| Compound | Space group | Case | Method | Remark | Result |
|---|---|---|---|---|---|
| RuB2-type osmium diboride | - | r2SCAN-optimized geometry with lattice parameters a < c < b | r2SCAN + spin-orbit coupling | - | Fermi velocity averaged over the Fermi surface 6.41 ×10⁵ m/s |
| AlN | P63mc | ordered alloy with Ga on 1 of 2 Al sites, wurtzite structure, neutral AlGaN2 cell of symmetry P3m1, Ga fills whole (0001) planes | GGA-PBEsol | - | mean a-axis lattice parameter in terms of the host cell 3.148 Å; c_avg (host-cell basis) 5.100 Å |
| bare Cu(111) | - | reaction [C2H4S]H* + RuO4 → [C2H4S]ORuO2(OH)* at a full inhibitor layer of ethanethiol (bound by EtSH → C2H5S* + ½ H2; 6.1 per nm²), 1.48 nm² cell | optB88-vdW//r2SCAN+rVV10 | not checked against measurements | transition-state level, with the zero of energy at the separated reactants 0.16 eV |
| the gas-phase reaction PH2(NEt2) → PH3 + EtN=CHMe | - | - | PBE0-D3(BJ) | not checked against measurements | heat of reaction at 298 K (ΔH, negative if exothermic) 63.2 kJ mol⁻¹; entropy of reaction, ΔS_rxn (T = 298 K, P = 1 bar) 164 J/(mol K) |
| gas-phase dissociative ionization e⁻ + Ti(NEt2) → Ti + NEt2⁺ (rearranged) + 2 e⁻ | - | - | CCSD(T)//ωB97X-D3(BJ) | not checked against measurements; a ground state's spin is unsure | thermodynamic threshold (T = 0 K) 7.97 eV |
| gas-phase reaction CH3C(O)OH + SiF(OSiH3)3 → HF + Si(OSiH3)3(OC(O)(CH3)) | - | second reactant: a molecular model of a fluoride; surface modeled: silica | ωB97X-D3(BJ) | - | reacting H-O bond length in reactant 1 0.97 Å; H–O Mayer bond order in the first reactant (reacting bond) 0.95; length of the reacting Si–F bond in the second reactant 1.58 Å; Mayer bond order of the second reactant's reacting silicon–fluorine bond 1.22; net atomic charge of the reacting Si in reactant 2 by Hirshfeld partitioning 0.63 e |
| tetragonal YC2 | I4/mmm | - | RPBE + Boltzmann transport with electron-phonon scattering | the same calculation in r2SCAN missed its lab check on Hall coefficients for a constant mean free path | ordinary low-field Hall coefficient RH for B ∥ a at 295 K (negative for electrons) -2.41 ×10⁻¹⁰ m³/C; initial slope dρ_H/dB of the ordinary Hall resistivity at 295 K for B ∥ c (negative if electron-like) -2.35 ×10⁻¹⁰ m³/C; directionally averaged low-field Hall coefficient R0 at T = 295 K -2.39 ×10⁻¹⁰ m³/C; Hall mobility μH limited by electron-phonon scattering (T = 295 K, from orientationally averaged quantities) 14 cm2/V·s |
| monoclinic HfO2 | P21/c | Al on Hf's site next to a vacancy of O, charge +1, on the O site with 3 Hf at 2.04 to 2.14 Å | r²SCAN | such values missed their lab check | initial-state ΔBE(O 1s) vs. defect-free crystal (single atom at r = 4.9 Å from defect center) 0.43 eV; initial-state ΔBE(O 1s) vs. defect-free crystal (single atom at r = 5.0 Å from defect center) 0.43 eV; initial-state ΔBE(O 1s) vs. defect-free crystal (single atom at r = 5.2 Å from defect center) 0.56 eV |
| orthorhombic Pca2₁ HfO2 with Ce on 6.25% of cation sites, the dopants ordered in consecutive neighbouring cation planes perpendicular to the polar phase's b axis | - | uniform P → −P switching, polar ↔ spacer layer conversion, unstressed Hf30Ce2O64 cell | r2SCAN+rVV10 | not checked against measurements; another path to the same state is lower | switching barrier Eb 88.5 meV per formula unit |
| gas-phase reaction PhEt → cyclo[C(CHCH3)CHCHCHCHCH] + H | - | PhEt: ethylbenzene | a collision-limit estimate on ωB97M(2)//PBE0-D3(BJ) with Lindemann falloff | not checked against measurements | log10 of the upper limit to the rate constant in s⁻¹ at 300 °C in 100 Pa of N2 -16.7 |
| free-standing slab model of the anatase (I41/amd) TiO2 (110) surface containing 13 cation layers | - | nothing adsorbed on either face | r2SCAN on r2SCAN+rVV10 geometries | not checked against measurements; these methods wrongly put other TiO2 phases below rutile | relative energy with respect to the bulk rutile phase (P42/mnm) 283.9 meV per cation; energy of the parent bulk crystal relative to bulk rutile (P42/mnm) -42.5 meV per cation |
| *AlClF → *AlF + *Cl on the Al/Co-terminated CoAl(110) facet | - | - | RPBE//rev-vdW-DF2 | - | ETS − EIS, with the adsorbed reactant as initial state 0.24 eV |